Calculated properties

Si, In on a lattice site next to B on a lattice site, charge -1, spin 1/2, about C3v symmetry, nucleus: Si with 4 Si at 2.36 Å, 6.33 Å from the atom with the most spin, mean of 3 alike; DD-PBE0 on HSE06 geometries; atomic spin population (Voronoi partitioning) 0.009 electrons
monoclinic HfO2 (P21/c, no. 14), interstitial W, charge +1, spin 1/2, about C1 symmetry, nucleus: Hf with 7 O at 2.07 to 2.31 Å and 1 W at 2.59 Å, 2.59 Å from the atom with the most spin; PBEsol on HSE06 geometries; atomic spin population (Voronoi partitioning) 0.013 electrons
InGaZnO4 (indium gallium zinc oxide) (P2/m, no. 10), interstitial F next to a F-on-O substitution, Ga and Zn ordered in rows, charge +1, spin 1/2, on the O site with 2 Ga and 2 Zn at a mean 1.99 Å, about C1 symmetry, nucleus: Ga with 5 O at 1.89 to 2.09 Å, 3.5 Å from the atom with the most spin; DD-PBE0 on HSE06 geometries; atomic spin population (Voronoi partitioning) -0.002 electrons
zinc-blende SiGe (F-43m, no. 216), interstitial H next to a vacant Si site, an ordered alloy, charge -2, spin 1/2, about Cs symmetry, nucleus: Si with 4 Ge at 2.40 Å, 6.19 Å from the atom with the most spin, mean of 2 alike; r2SCAN on HSE06 geometries; atomic spin population (Voronoi partitioning) 0.009 electrons